{"compound": "BiBa6Sb2P", "space_group": "P21/c", "method": "r²SCAN+rVV10", "5p orbital population per Ba atom (occupied states)": 6.0, "centroid of the occupied Ba 5p PDOS (E_VBM = 0) [eV]": -13.31, "6s orbital population per Bi atom (occupied states)": 1.8, "centroid of the occupied Bi 6s PDOS (E_VBM = 0) [eV]": -9.12, "6p orbital population per Bi atom (occupied states)": 5.0, "centroid of the occupied Bi 6p PDOS (E_VBM = 0) [eV]": -0.56}
{"compound": "Zn2Ir4TiGe", "space_group": "P4/mmm", "method": "r²SCAN", "3d orbital population per Ti atom (occupied states)": 2.9, "normalized first moment of the occupied Ti 3d projected density of states about EF [eV]": -3.48, "5d orbital population per Ir atom (occupied states)": 8.2, "normalized first moment of the occupied Ir 5d projected density of states about EF [eV]": -3.67, "3d orbital population per Zn atom (occupied states)": 10, "normalized first moment of the occupied Zn 3d projected density of states about EF [eV]": -7.91}
{"compound": "NbW3", "space_group": "P4/mmm", "method": "r²SCAN", "4d orbital population per Nb atom (occupied states)": 4.3, "normalized first moment of the occupied Nb 4d projected density of states about EF [eV]": -2.54, "5d orbital population per W atom (occupied states)": 4.9, "normalized first moment of the occupied W 5d projected density of states about EF [eV]": -2.62}
{"compound": "AlZnSrBa", "space_group": "R3m", "method": "r²SCAN+rVV10", "5p orbital population per Ba atom (occupied states)": 6.0, "normalized first moment of the occupied Ba 5p projected density of states about EF [eV]": -14.31, "3d orbital population per Zn atom (occupied states)": 10, "normalized first moment of the occupied Zn 3d projected density of states about EF [eV]": -7.29, "3p orbital population per Al atom (occupied states)": 3.5, "normalized first moment of the occupied Al 3p projected density of states about EF [eV]": -1.50}
{"compound": "InFe8Hf3", "space_group": "R3m", "method": "r²SCAN", "5d orbital population per Hf atom (occupied states)": 3.2, "normalized first moment of the occupied Hf 5d projected density of states about EF [eV]": -2.33, "3d orbital population per Fe atom (occupied states)": 6.8, "normalized first moment of the occupied Fe 3d projected density of states about EF [eV]": -2.36, "5s orbital population per In atom (occupied states)": 1.2, "normalized first moment of the occupied In 5s projected density of states about EF [eV]": -6.62}
{"compound": "Au2Ni6NS", "space_group": "R-3m", "method": "r²SCAN", "3p orbital population per S atom (occupied states)": 4.5, "normalized first moment of the occupied S 3p projected density of states about EF [eV]": -6.83}
{"compound": "MnSrBaSe3", "space_group": "Pnma", "method": "r²SCAN+rVV10", "5p orbital population per Ba atom (occupied states)": 6.0, "centroid of the occupied Ba 5p PDOS (E_VBM = 0) [eV]": -12.31, "3d orbital population per Mn atom (occupied states)": 5.4, "centroid of the occupied Mn 3d PDOS (E_VBM = 0) [eV]": -2.54, "4p orbital population per Se atom (occupied states)": 5.3, "centroid of the occupied Se 4p PDOS (E_VBM = 0) [eV]": -1.85}
{"compound": "Ba4CaSn3O12", "space_group": "Im-3m", "method": "r²SCAN", "2p orbital population per O atom (occupied states)": 5.1, "normalized first moment of the occupied O 2p projected density of states about EF [eV]": -1.47}
{"compound": "In14AgMg", "space_group": "P4/mmm", "method": "r²SCAN", "4d orbital population per Ag atom (occupied states)": 9.8, "normalized first moment of the occupied Ag 4d projected density of states about EF [eV]": -4.90, "5s orbital population per In atom (occupied states)": 1.3, "normalized first moment of the occupied In 5s projected density of states about EF [eV]": -4.63, "5p orbital population per In atom (occupied states)": 1.8, "normalized first moment of the occupied In 5p projected density of states about EF [eV]": -3.59}
{"compound": "GaRh2La", "space_group": "Pmmn", "method": "r²SCAN", "5d orbital population per La atom (occupied states)": 2.0, "normalized first moment of the occupied La 5d projected density of states about EF [eV]": -2.34, "4f orbital population per La atom (occupied states)": 0.2, "normalized first moment of the occupied La 4f projected density of states about EF [eV]": -1.68, "4d orbital population per Rh atom (occupied states)": 8.4, "normalized first moment of the occupied Rh 4d projected density of states about EF [eV]": -2.24}
{"compound": "RuHBrCl6", "space_group": "C2", "method": "r²SCAN+rVV10", "4d orbital population per Ru atom (occupied states)": 6.3, "centroid of the occupied Ru 4d PDOS (E_VBM = 0) [eV]": -3.30, "1s orbital population per H atom (occupied states)": 0.5, "centroid of the occupied H 1s PDOS (E_VBM = 0) [eV]": -6.65, "4p orbital population per Br atom (occupied states)": 4.9, "centroid of the occupied Br 4p PDOS (E_VBM = 0) [eV]": -2.23}
{"compound": "Zn6Rh2Mg", "space_group": "C2/m", "method": "r²SCAN", "4d orbital population per Rh atom (occupied states)": 8.9, "normalized first moment of the occupied Rh 4d projected density of states about EF [eV]": -2.30, "3d orbital population per Zn atom (occupied states)": 10, "normalized first moment of the occupied Zn 3d projected density of states about EF [eV]": -7.61}
{"compound": "Ga4InCo5", "space_group": "P4/mmm", "method": "r²SCAN", "3d orbital population per Co atom (occupied states)": 8.0, "normalized first moment of the occupied Co 3d projected density of states about EF [eV]": -1.89, "5s orbital population per In atom (occupied states)": 1.0, "normalized first moment of the occupied In 5s projected density of states about EF [eV]": -7.04, "5p orbital population per In atom (occupied states)": 2.3, "normalized first moment of the occupied In 5p projected density of states about EF [eV]": -4.40}
{"compound": "SnCu4Pd7", "space_group": "P-3m1", "method": "r²SCAN", "5p orbital population per Sn atom (occupied states)": 2.6, "normalized first moment of the occupied Sn 5p projected density of states about EF [eV]": -4.40}
{"compound": "RuTiB", "space_group": "Pbam", "method": "r²SCAN", "3d orbital population per Ti atom (occupied states)": 2.8, "normalized first moment of the occupied Ti 3d projected density of states about EF [eV]": -2.39, "4d orbital population per Ru atom (occupied states)": 7.2, "normalized first moment of the occupied Ru 4d projected density of states about EF [eV]": -2.89, "2p orbital population per B atom (occupied states)": 2.6, "normalized first moment of the occupied B 2p projected density of states about EF [eV]": -3.85}
{"compound": "PuNiRbS3", "space_group": "Cmcm", "method": "r²SCAN", "4p orbital population per Rb atom (occupied states)": 6.0, "centroid of the occupied Rb 4p PDOS (E_VBM = 0) [eV]": -11.27, "3d orbital population per Ni atom (occupied states)": 8.6, "centroid of the occupied Ni 3d PDOS (E_VBM = 0) [eV]": -2.07, "6d orbital population per Pu atom (occupied states)": 2.4, "5f orbital population per Pu atom (occupied states)": 5.2}
{"compound": "BaAg5Al2", "space_group": "Immm", "method": "r²SCAN", "5p orbital population per Ba atom (occupied states)": 6.0, "normalized first moment of the occupied Ba 5p projected density of states about EF [eV]": -13.60, "4d orbital population per Ag atom (occupied states)": 9.8, "normalized first moment of the occupied Ag 4d projected density of states about EF [eV]": -5.01, "3p orbital population per Al atom (occupied states)": 2.7, "normalized first moment of the occupied Al 3p projected density of states about EF [eV]": -2.46}
{"compound": "Y2NiGa7", "space_group": "P4mm", "method": "r²SCAN", "4p orbital population per Ga atom (occupied states)": 2.2, "normalized first moment of the occupied Ga 4p projected density of states about EF [eV]": -3.97}
{"compound": "In6PdRhBa2", "space_group": "Immm", "method": "r²SCAN", "5s orbital population per In atom (occupied states)": 1.3, "normalized first moment of the occupied In 5s projected density of states about EF [eV]": -5.85, "5p orbital population per In atom (occupied states)": 2.1, "normalized first moment of the occupied In 5p projected density of states about EF [eV]": -2.74}
{"compound": "C40H20F10O6", "space_group": "P-1", "method": "r²SCAN+rVV10", "2p orbital population per F atom (occupied states)": 5.2, "centroid of the occupied F 2p PDOS (E_VBM = 0) [eV]": -6.82}
{"compound": "GaEuTeO6", "space_group": "P312", "method": "r²SCAN", "2p orbital population per O atom (occupied states)": 4.9, "centroid of the occupied O 2p PDOS (E_VBM = 0) [eV]": -2.30}
{"compound": "SrCuAl", "space_group": "C2/m", "method": "r²SCAN", "3d orbital population per Cu atom (occupied states)": 9.8, "normalized first moment of the occupied Cu 3d projected density of states about EF [eV]": -3.37, "3p orbital population per Al atom (occupied states)": 2.9, "normalized first moment of the occupied Al 3p projected density of states about EF [eV]": -1.81}
{"compound": "CrNi9Cu2", "space_group": "P4/mmm", "method": "r²SCAN", "3d orbital population per Cr atom (occupied states)": 5.1, "normalized first moment of the occupied Cr 3d projected density of states about EF [eV]": -2.32, "3d orbital population per Ni atom (occupied states)": 8.8, "normalized first moment of the occupied Ni 3d projected density of states about EF [eV]": -2.08, "3d orbital population per Cu atom (occupied states)": 9.7, "normalized first moment of the occupied Cu 3d projected density of states about EF [eV]": -3.07}
{"compound": "GaAu2Mg8", "space_group": "C2/m", "method": "r²SCAN", "5d orbital population per Au atom (occupied states)": 9.8, "normalized first moment of the occupied Au 5d projected density of states about EF [eV]": -5.34, "4s orbital population per Ga atom (occupied states)": 1.7, "normalized first moment of the occupied Ga 4s projected density of states about EF [eV]": -6.38, "4p orbital population per Ga atom (occupied states)": 3.9, "normalized first moment of the occupied Ga 4p projected density of states about EF [eV]": -2.40}
{"compound": "Ba2Au3Al4Ge", "space_group": "P-4m2", "method": "r²SCAN", "4s orbital population per Ge atom (occupied states)": 1.5, "normalized first moment of the occupied Ge 4s projected density of states about EF [eV]": -8.35, "4p orbital population per Ge atom (occupied states)": 3.1, "normalized first moment of the occupied Ge 4p projected density of states about EF [eV]": -3.11}
{"compound": "CuNi15Ti4", "space_group": "P4/mmm", "method": "r²SCAN", "3d orbital population per Ti atom (occupied states)": 3.0, "normalized first moment of the occupied Ti 3d projected density of states about EF [eV]": -2.86, "3d orbital population per Ni atom (occupied states)": 8.8, "normalized first moment of the occupied Ni 3d projected density of states about EF [eV]": -2.15, "3d orbital population per Cu atom (occupied states)": 9.7, "normalized first moment of the occupied Cu 3d projected density of states about EF [eV]": -2.78}
{"compound": "RuTl2Na3O6", "space_group": "C2/m", "method": "r²SCAN", "6s orbital population per Tl atom (occupied states)": 1.1, "normalized first moment of the occupied Tl 6s projected density of states about EF [eV]": -5.86, "6p orbital population per Tl atom (occupied states)": 0.7, "normalized first moment of the occupied Tl 6p projected density of states about EF [eV]": -4.87, "4d orbital population per Ru atom (occupied states)": 6.0, "normalized first moment of the occupied Ru 4d projected density of states about EF [eV]": -3.57}
{"compound": "Na2PTe3", "space_group": "C2/m", "method": "r²SCAN+rVV10", "3p orbital population per P atom (occupied states)": 3.2, "centroid of the occupied P 3p PDOS (E_VBM = 0) [eV]": -5.70, "5s orbital population per Te atom (occupied states)": 1.8, "centroid of the occupied Te 5s PDOS (E_VBM = 0) [eV]": -10.41, "5p orbital population per Te atom (occupied states)": 4.6, "centroid of the occupied Te 5p PDOS (E_VBM = 0) [eV]": -1.82}
{"compound": "Os4Y3Ge13", "space_group": "Pm-3n", "method": "r²SCAN", "4p orbital population per Ge atom (occupied states)": 2.6, "normalized first moment of the occupied Ge 4p projected density of states about EF [eV]": -3.51}
{"compound": "RbMgAcBr6", "space_group": "P-31c", "method": "r²SCAN+rVV10", "4p orbital population per Rb atom (occupied states)": 6.0, "centroid of the occupied Rb 4p PDOS (E_VBM = 0) [eV]": -8.69, "6d orbital population per Ac atom (occupied states)": 1.6, "5f orbital population per Ac atom (occupied states)": 0.4, "centroid of the occupied Ac 5f PDOS (E_VBM = 0) [eV]": -0.71, "4p orbital population per Br atom (occupied states)": 5.5}
{"compound": "La2MnPt4Sb3", "space_group": "P-4m2", "method": "r²SCAN", "5d orbital population per Pt atom (occupied states)": 9.1, "normalized first moment of the occupied Pt 5d projected density of states about EF [eV]": -3.71, "5s orbital population per Sb atom (occupied states)": 1.5, "normalized first moment of the occupied Sb 5s projected density of states about EF [eV]": -10.47, "5p orbital population per Sb atom (occupied states)": 3.5, "normalized first moment of the occupied Sb 5p projected density of states about EF [eV]": -4.16}
{"compound": "Ba4SrO5", "space_group": "I4/m", "method": "r²SCAN", "5p orbital population per Ba atom (occupied states)": 6.0, "centroid of the occupied Ba 5p PDOS (E_VBM = 0) [eV]": -11.03, "2p orbital population per O atom (occupied states)": 5.4, "centroid of the occupied O 2p PDOS (E_VBM = 0) [eV]": -0.97}